- rhombohedral strontium scandium indium oxide Sr2ScIn3O8 (R-3m, #166), on the lattice of Sr2In3GaO8: r2SCAN+rVV10 (remark: doubtful) hole effective mass (harmonic mean over directions) 1.972 m_0